DFT results

At the HSE06 level, Hf3Pt5 (Pbam) shows a Hill shear modulus of 44.80 GPa, an E_Hill of 125.4 GPa, a ν (Hill average) of 0.399, a longitudinal wave speed c_L in a polycrystal of 3.858 km/s, a transverse elastic wave velocity in the polycrystal of 1.579 km/s and a Debye temperature from elastic constants of 205.1 K.

At the EAM (force field) level, the W-Pd compound WPd7 (I4/mmm) shows a Hill shear modulus of 38.54 GPa, an E_Hill of 107.7 GPa, a C11 of 198.6 GPa, a C12 of 156.0 GPa, a C13 of 164.8 GPa and a C33 of 199.3 GPa.